At the r2SCAN+rVV10 level, BaMg₂RhH₈ [R3̄m] shows a calculated density of 3.88 g cm⁻³, an energy relative to competing phases of 38 meV per atom, an E_coh per atom of 2.96 eV/atom and an electronic DOS g(EF) of 0.16 per eV per atom.
At the r2SCAN level, BaMg₉Ge₂ [P6/mmm] shows a formation energy of -0.1 eV/atom.
According to r2SCAN, Mg₂ZnP₂ [P3m1] (remark: without LO-TO splitting) has a highest-frequency Γ mode without LO–TO splitting of 362 1/cm.
At the r2SCAN level, Ca₂Tl [P6₃/mmc] shows a magnetic moment of 0.0 μ_B/atom.
At the HSE06 level, AgBiSCl₂ [Cmcm] shows a theoretical smallest direct band-gap energy Eg,dir of 2.03 eV.
At the r2SCAN+rVV10, averaged at 300 K level, Na₃PbSb₃Te₇ [R3] shows an avg. mh* of 0.52 m_0.
According to r2SCAN, TaFeP [F4̄3m] (temperature: 300) has a four-phonon contribution to the total scattering rate of heat-carrying phonons at 300 K (BTE, r2SCAN) of 4 % and a r2SCAN BTE mean free path Λ50 at 50% thermal conductivity accumulation at 300 K of 134.9 nm.
According to r2SCAN+rVV10, TlCuSe [Pnma] has a magnetic moment of 0.0 μ_B/atom.
At the r2SCAN+rVV10 level, RbSi₄(SeH)₃Se₇ [P1] shows a calculated density of 3.32 g cm⁻³, an energy relative to competing phases of 21 meV per atom and an E_coh per atom of 3.48 eV/atom.
At the r2SCAN level, Ca₂Pt₂Ge [Immm] shows a calculated density of 8.58 g cm⁻³, an E_coh per atom of 4.88 eV/atom and an electronic DOS g(EF) of 0.447 per eV per atom.
According to r2SCAN+rVV10, TaPt [P4/mmm] has a formation energy of -0.5 eV/atom.
According to r2SCAN, Zr₃S₂ [P6̄2m] has a volume per atom of 20 Å³/atom.